Simulation summary

4H-SiC:In (P63mc, [In] = 3.0×10²¹ cm⁻³, 6.25% of Si sites), neutral dopant in a periodic supercell, hexagonal site with 4 C neighbors, undoped r2SCAN lattice parameters, 3m site symmetry, without SOC by HSE06 on r²SCAN geometries (remark: not checked against measurements; another form is close in energy, and other methods may prefer it; its carriers are neither clearly free nor bound; the valence band edge is ill-defined) => computed center of gravity of the minority-spin in-gap impurity band relative to the valence-band maximum 0.71 eV, computed lower edge of the minority-spin impurity band in the gap relative to the VBM -0.04 eV, computed upper limit of the minority-spin band of impurity gap states above the valence-band maximum (VBM) 1.20 eV, band filling of the minority-spin impurity states in the gap 22 %, projection of the spin-down (minority) in-gap impurity band onto the In atom 22 %, contribution of the atoms neighboring In to the minority-spin in-gap impurity band 54 %
N-doped SiGe (F-43m, 7.3×10²⁰ cm⁻³, 3.12% of Ge sites substituted), neutral dopants periodically arranged in the ordered alloy, cell fixed to the undoped r2SCAN one, site point group 3m, spin-orbit interaction omitted by HSE06 on r²SCAN geometries (remark: not checked against measurements) => computed center of gravity of the minority-spin in-gap impurity band relative to the valence-band maximum 1.03 eV, computed lower edge of the minority-spin impurity band in the gap relative to the VBM 0.60 eV, computed upper limit of the minority-spin band of impurity gap states above the valence-band maximum (VBM) 1.08 eV, band filling of the minority-spin impurity states in the gap 0.0 %, projection of the spin-down (minority) in-gap impurity band onto the N atom 9 %, contribution of the atoms neighboring N to the minority-spin in-gap impurity band 29 %
4H-SiC:In (P63mc, [In] = 1.3×10²¹ cm⁻³, 2.78% of Si sites), neutral dopant in a periodic supercell, hexagonal site with 4 C neighbors, undoped r2SCAN lattice parameters, 3m site symmetry, without SOC by r2SCAN meta-GGA (remark: not checked against measurements; another form is close in energy, and other methods may prefer it; its carriers are neither clearly free nor bound; the valence band edge is ill-defined) => computed center of gravity of the minority-spin in-gap impurity band relative to the valence-band maximum 0.20 eV, computed lower edge of the minority-spin impurity band in the gap relative to the VBM -0.07 eV, computed upper limit of the minority-spin band of impurity gap states above the valence-band maximum (VBM) 0.39 eV, band filling of the minority-spin impurity states in the gap 25 %, projection of the spin-down (minority) in-gap impurity band onto the In atom 14 %, contribution of the atoms neighboring In to the minority-spin in-gap impurity band 34 %
SiC (polytype 3C, space group F-43m, dopant B, C-site dopant occupancy 3.7%, concentration 1.8×10²¹ cm⁻³), periodic dopants in charge state q = 0, undoped lattice parameters from r2SCAN, w/o SOC by r2SCAN meta-GGA (remark: not checked against measurements; its carriers are neither clearly free nor bound; the valence band edge is ill-defined) => computed center of gravity of the minority-spin in-gap impurity band relative to the valence-band maximum 0.21 eV, computed lower edge of the minority-spin impurity band in the gap relative to the VBM -0.20 eV, computed upper limit of the minority-spin band of impurity gap states above the valence-band maximum (VBM) 0.50 eV, band filling of the minority-spin impurity states in the gap 61 %, projection of the spin-down (minority) in-gap impurity band onto the B atom 20 %, contribution of the atoms neighboring B to the minority-spin in-gap impurity band 20 %
SiC (polytype 3C, space group F-43m, dopant N, Si-site dopant occupancy 6.25%, concentration 3.0×10²¹ cm⁻³), non-SOC calculation, ordered array of charge-neutral dopants, undoped r2SCAN cell parameters, dopant point group 3m by r2SCAN meta-GGA (remark: not checked against measurements; the valence band edge is ill-defined) => computed center of gravity of the minority-spin in-gap impurity band relative to the valence-band maximum 0.31 eV, computed lower edge of the minority-spin impurity band in the gap relative to the VBM -0.12 eV, computed upper limit of the minority-spin band of impurity gap states above the valence-band maximum (VBM) 0.75 eV, band filling of the minority-spin impurity states in the gap 100 %, projection of the spin-down (minority) in-gap impurity band onto the N atom 25 %, contribution of the atoms neighboring N to the minority-spin in-gap impurity band 27 %
GaN (P63mc) with Zn on 6.25% of the Ga sites (2.7×10²¹ cm⁻³), periodic array of neutral dopants, at the undoped r2SCAN lattice, no spin-orbit coupling by HSE06 on r²SCAN geometries (remark: not checked against measurements; its carriers are neither clearly free nor bound; the valence band edge is ill-defined) => computed center of gravity of the minority-spin in-gap impurity band relative to the valence-band maximum 0.28 eV, computed lower edge of the minority-spin impurity band in the gap relative to the VBM -0.24 eV, computed upper limit of the minority-spin band of impurity gap states above the valence-band maximum (VBM) 0.70 eV, band filling of the minority-spin impurity states in the gap 22 %, projection of the spin-down (minority) in-gap impurity band onto the Zn atom 14 %, contribution of the atoms neighboring Zn to the minority-spin in-gap impurity band 59 %
Ge-doped InP (F-43m, 3.1×10²⁰ cm⁻³, 1.56% of P sites substituted), regular array of uncharged dopant atoms, r2SCAN+rVV10-optimized cell of the undoped host, spin-orbit effects omitted by LAK on r²SCAN geometries (remark: not checked against measurements; its carriers are neither clearly free nor bound; the valence band edge is ill-defined) => computed center of gravity of the minority-spin in-gap impurity band relative to the valence-band maximum 0.08 eV, computed lower edge of the minority-spin impurity band in the gap relative to the VBM 0.04 eV, computed upper limit of the minority-spin band of impurity gap states above the valence-band maximum (VBM) 0.16 eV, band filling of the minority-spin impurity states in the gap 67 %, projection of the spin-down (minority) in-gap impurity band onto the Ge atom 14 %, contribution of the atoms neighboring Ge to the minority-spin in-gap impurity band 14 %
3C-SiC (F-43m) with N on 3.7% of the Si sites (1.8×10²¹ cm⁻³), periodic array of neutral dopants, at the undoped r2SCAN lattice, site symmetry 3m, no spin-orbit coupling by HSE06 on r²SCAN geometries (remark: not checked against measurements; the valence band edge is ill-defined) => computed center of gravity of the minority-spin in-gap impurity band relative to the valence-band maximum 0.35 eV, computed lower edge of the minority-spin impurity band in the gap relative to the VBM -0.32 eV, computed upper limit of the minority-spin band of impurity gap states above the valence-band maximum (VBM) 0.74 eV, band filling of the minority-spin impurity states in the gap 100 %, projection of the spin-down (minority) in-gap impurity band onto the N atom 19 %, contribution of the atoms neighboring N to the minority-spin in-gap impurity band 24 %
zinc-blende SiC (3C, F-43m) containing 7.6×10²⁰ N atoms/cm³ in place of 1.56% of the Si atoms, non-SOC calculation, ordered array of charge-neutral dopants, undoped r2SCAN cell parameters, dopant point group 3m by r2SCAN meta-GGA (remark: not checked against measurements) => computed center of gravity of the minority-spin in-gap impurity band relative to the valence-band maximum 0.38 eV, computed lower edge of the minority-spin impurity band in the gap relative to the VBM 0.18 eV, computed upper limit of the minority-spin band of impurity gap states above the valence-band maximum (VBM) 0.54 eV, band filling of the minority-spin impurity states in the gap 100 %, projection of the spin-down (minority) in-gap impurity band onto the N atom 22 %, contribution of the atoms neighboring N to the minority-spin in-gap impurity band 24 %
4H-SiC:Te (P63mc, [Te] = 3.0×10²¹ cm⁻³, 6.25% of Si sites), periodic supercell, dopant charge state q = 0, k site next to 4 C, undoped r2SCAN cell parameters, site point group C_s, SOC not included by HSE06 on r²SCAN geometries (remark: not checked against measurements; its carriers are neither clearly free nor bound) => computed center of gravity of the minority-spin in-gap impurity band relative to the valence-band maximum 2.37 eV, computed lower edge of the minority-spin impurity band in the gap relative to the VBM 1.37 eV, computed upper limit of the minority-spin band of impurity gap states above the valence-band maximum (VBM) 2.89 eV, band filling of the minority-spin impurity states in the gap 88 %, projection of the spin-down (minority) in-gap impurity band onto the Te atom 35 %, contribution of the atoms neighboring Te to the minority-spin in-gap impurity band 34 %
Ce-doped β-Ga2O3 (C2/m, 4.17% of Ga sites substituted, 1.6×10²¹ cm⁻³), periodic supercell, dopant charge state q = 0, site next to 6 O, undoped r2SCAN cell parameters, site point group m, SOC not included by HSE06 on r²SCAN geometries (remark: not checked against measurements) => computed center of gravity of the minority-spin in-gap impurity band relative to the valence-band maximum 0.13 eV, computed lower edge of the minority-spin impurity band in the gap relative to the VBM 0.06 eV, computed upper limit of the minority-spin band of impurity gap states above the valence-band maximum (VBM) 0.15 eV, band filling of the minority-spin impurity states in the gap 100 %, projection of the spin-down (minority) in-gap impurity band onto the Ce atom 7 %, contribution of the atoms neighboring Ce to the minority-spin in-gap impurity band 54 %
silicon-doped P6₃mc GaN with 2.08% substitution on the nitrogen sublattice (9.2×10²⁰ dopant atoms/cm³), periodic dopants in charge state q = 0, undoped lattice parameters from r2SCAN, w/o SOC by LAK on r²SCAN geometries (remark: not checked against measurements; the valence band edge is ill-defined) => computed center of gravity of the minority-spin in-gap impurity band relative to the valence-band maximum 0.90 eV, computed lower edge of the minority-spin impurity band in the gap relative to the VBM 0.67 eV, computed upper limit of the minority-spin band of impurity gap states above the valence-band maximum (VBM) 1.06 eV, band filling of the minority-spin impurity states in the gap 67 %, projection of the spin-down (minority) in-gap impurity band onto the Si atom 23 %, contribution of the atoms neighboring Si to the minority-spin in-gap impurity band 27 %
P42/mnm phase of SnO2 in which bismuth substitutes for 2.08% of the tin atoms (5.7×10²⁰ dopants per cm³), periodic dopants in charge state q = 0, undoped lattice parameters from r2SCAN, w/o SOC by TASK on r²SCAN geometries (remark: not checked against measurements) => computed center of gravity of the minority-spin in-gap impurity band relative to the valence-band maximum 2.16 eV, computed lower edge of the minority-spin impurity band in the gap relative to the VBM 1.97 eV, computed upper limit of the minority-spin band of impurity gap states above the valence-band maximum (VBM) 2.20 eV, band filling of the minority-spin impurity states in the gap 0.0 %, projection of the spin-down (minority) in-gap impurity band onto the Bi atom 31 %, contribution of the atoms neighboring Bi to the minority-spin in-gap impurity band 46 %
zinc-blende SiC (3C, F-43m) containing 7.6×10²⁰ B atoms/cm³ in place of 1.56% of the C atoms, periodic dopants in charge state q = 0, undoped lattice parameters from r2SCAN, w/o SOC by TASK on r²SCAN geometries (remark: not checked against measurements; its carriers are neither clearly free nor bound; the valence band edge is ill-defined) => computed center of gravity of the minority-spin in-gap impurity band relative to the valence-band maximum 0.23 eV, computed lower edge of the minority-spin impurity band in the gap relative to the VBM 0.03 eV, computed upper limit of the minority-spin band of impurity gap states above the valence-band maximum (VBM) 0.36 eV, band filling of the minority-spin impurity states in the gap 52 %, projection of the spin-down (minority) in-gap impurity band onto the B atom 17 %, contribution of the atoms neighboring B to the minority-spin in-gap impurity band 17 %
4H-SiC:In (P63mc, [In] = 1.0×10²¹ cm⁻³, 2.08% of Si sites), neutral dopant in a periodic supercell, hexagonal site with 4 C neighbors, undoped r2SCAN lattice parameters, 3m site symmetry, without SOC by HSE06 on r²SCAN geometries (remark: not checked against measurements; another form is close in energy, and other methods may prefer it; its carriers are neither clearly free nor bound; the valence band edge is ill-defined) => computed center of gravity of the minority-spin in-gap impurity band relative to the valence-band maximum 0.09 eV, computed lower edge of the minority-spin impurity band in the gap relative to the VBM 0.05 eV, computed upper limit of the minority-spin band of impurity gap states above the valence-band maximum (VBM) 0.27 eV, band filling of the minority-spin impurity states in the gap 41 %, projection of the spin-down (minority) in-gap impurity band onto the In atom 11 %, contribution of the atoms neighboring In to the minority-spin in-gap impurity band 29 %